Simulation summary

r2SCAN+rVV10 predicts that MeSH adsorbed on bare NiSi(010), in the setting Pnma, whose b is the shortest axis (molecularly adsorbed at 0.89 per nm²) (remark: the thin slab distorts; the surface is metastable, as it has a lower form; at best metastable, as a reacted form is lower in r2SCAN+rVV10) has a deformation energy of the surface of 0.13 eV, a deformation energy of the adsorbate of 0.01 eV, an interaction energy of the deformed adsorbate and surface of -1.25 eV, a nonlocal dispersion term of the adsorption energy of -0.25 eV, a zero-point energy change on adsorption of 0.05 eV and a highest harmonic wavenumber of the adsorbate of 3146 cm-1.